Compound, Case, Functional, Remark, "sum of the lowest formation energy and the long-range migration barrier, charge +2 [eV]"
oxygen vacancy (V_O) in amorphous InGaZnO4 quenched at 3 K/ps, "168-atom model no. 3, EF = E_CBM, chemical potential from ½O2", DD-PBE0, a learned potential made the glass; not checked against measurements, 4.35